formula & space group & system & theory & remark & result \\
\hline
ZrNbCN & P3m1 & O substituting for N, 11.1% O & rev-vdW-DF2 & - & N(E) within ~0.4 eV of EF 0.261 states/eV per atom \\
Mo3Ag & Cmmm & - & DFT-r2SCAN & - & N(E) within ~0.4 eV of EF 0.636 states/eV per atom \\
Mg2ZrPt9 & P4/mmm & - & r2SCAN+SOC & - & N(E) within ~0.4 eV of EF 0.670 states/eV per atom \\
YPdAl5 & P4/mmm & Ag substituting for Pd, sublattice concentration 1/4 & r2SCAN+SOC & - & N(E) within ~0.4 eV of EF 0.295 states/eV per atom \\
HfZrC2 & P3m1 & - & DFT-HSE06 & - & N(E) within ~0.4 eV of EF 0.105 states/eV per atom \\
VZn8 & I4/mmm & - & r2SCAN+rVV10 & - & N(E) within ~0.4 eV of EF 0.385 states/eV per atom; spin polarisation of the electronic states near the Fermi level 17.09 %; largest on-site spin moment 1.852 μB \\
TiIrPt2 & P4/mmm & - & r2SCAN+rVV10 & - & N(E) within ~0.4 eV of EF 0.485 states/eV per atom \\
ScHfSb & P4/nmm & W substituting for Sc, sublattice concentration 1/8 & optB86b-vdW & - & N(E) within ~0.4 eV of EF 0.802 states/eV per atom \\
Pt2B & P6_3/mmc & Hf substituting for Pt, sublattice concentration 1/16 & rev-vdW-DF2 & - & N(E) within ~0.4 eV of EF 0.410 states/eV per atom \\
Ti4Fe3Pd & P4/mmm & Al substituting for Fe (site 1 of 3), sublattice concentration 1/12 & DFT-r2SCAN & doubtful & N(E) within ~0.4 eV of EF 0.697 states/eV per atom; spin polarisation of the electronic states near the Fermi level -1.61 %; net μ_spin per cell 4.964 μB; largest on-site spin moment 2.131 μB \\
La2InSi2 & P4/mbm & - & DFT-r2SCAN & - & N(E) within ~0.4 eV of EF 0.439 states/eV per atom \\
BaCaN4 & C2 & - & DFT (LDA) & - & N(E) within ~0.4 eV of EF 0.473 states/eV per atom \\
BaLaTi2O6 & P4/mmm & neutral Ti vacancy defect, cell size N_atoms = 30 & r2SCAN+D3(BJ) & - & N(E) within ~0.4 eV of EF 0.406 states/eV per atom \\
Mg6ZnAl & P-6m2 & - & DFT-r2SCAN & - & N(E) within ~0.4 eV of EF 0.350 states/eV per atom \\
Pt4CuAl3 & C2/m & - & r2SCAN+SOC & - & N(E) within ~0.4 eV of EF 0.228 states/eV per atom \\
CsCl-type NiAl & - & Ag substituting for Al, sublattice concentration 1/16 & DFT-r2SCAN & - & N(E) within ~0.4 eV of EF 0.446 states/eV per atom \\
Nb2Cr & I4/mmm & neutral Cr vacancy defect, cell size N_atoms = 27 & DFT-PBEsol & - & N(E) within ~0.4 eV of EF 1.048 states/eV per atom \\
UCo5Si3 & P4/mmm & - & DFT-r2SCAN & - & N(E) within ~0.4 eV of EF 0.727 states/eV per atom; spin polarisation of the electronic states near the Fermi level 40.32 %; largest on-site spin moment 1.889 μB \\
SnGe & Cm & neutral Sn vacancy defect (next to 3 Ge and 1 Sn), cell size N_atoms = 36 & DFT (LDA) & doubtful: a label or description may not fit the structure that was computed & N(E) within ~0.4 eV of EF 0.225 states/eV per atom \\
Ni3Bi2Se2 & C2/m & Al substituting for Ni (site 1 of 3), 1 in 12 & DFT-PBEsol & - & N(E) within ~0.4 eV of EF 0.418 states/eV per atom \\
FeSi2 & P4/mmm & Pt substituting for Si, 25% Pt & DFT-PBEsol & - & N(E) within ~0.4 eV of EF 0.818 states/eV per atom \\
W2B & I4/mcm & F substituting for B, sublattice concentration 1/8 & vdW-DF3-opt2 & - & N(E) within ~0.4 eV of EF 0.609 states/eV per atom \\
CaNi2O5 & Pmmn & - & HISS & - & N(E) within ~0.4 eV of EF 0.000 states/eV per atom; largest on-site spin moment 0.851 μB \\
MgSc6In & P4/mmm & - & mBEEF & - & N(E) within ~0.4 eV of EF 1.402 states/eV per atom \\
Sc2V2GeSi & P4mm & As substituting for Ge, sublattice concentration 1/4 & DFT-HSE06 & - & N(E) within ~0.4 eV of EF 0.399 states/eV per atom; spin polarisation of the electronic states near the Fermi level 22.99 %; net μ_spin per cell 5.272 μB; largest on-site spin moment 0.292 μB \\
Ca3Mg4 & P6_3/m & - & AM05 & - & N(E) within ~0.4 eV of EF 0.808 states/eV per atom \\
Ti17Sn & Cmme & far pair & DFT-HSE06 & - & N(E) within ~0.4 eV of EF 0.639 states/eV per atom \\
CaLaCo4 & F-43m & Sr substituting for Ca, sublattice concentration 1/4 & DFT (LDA) & - & N(E) within ~0.4 eV of EF 1.425 states/eV per atom; spin polarisation of the electronic states near the Fermi level -43.18 %; net μ_spin per cell 8.312 μB; largest on-site spin moment 0.614 μB \\
Ta2Sn3Se10 & P-1 & neutral Se vacancy defect (site 2 of 5), cell size N_atoms = 30 & DFT-r2SCAN & doubtful: the average over energy may be far from the value at the Fermi level itself, and can even change the other way & N(E) within ~0.4 eV of EF 0.204 states/eV per atom \\
Hf2ZrTaS8 & P2/m & Bi substituting for Hf (site 1 of 2), sublattice concentration 1/4 & OFR2 & - & N(E) within ~0.4 eV of EF 0.342 states/eV per atom \\
URuAl & P-62m & neutral interstitial Al, cell size N_atoms = 27 & DFT-PBEsol & - & N(E) within ~0.4 eV of EF 1.567 states/eV per atom; spin polarisation of the electronic states near the Fermi level 27.15 %; net μ_spin per cell 8.828 μB; largest on-site spin moment 1.422 μB \\
L21 NbRu2Al & - & Pb substituting for Nb, sublattice concentration 1/8 & HISS & - & N(E) within ~0.4 eV of EF 0.209 states/eV per atom \\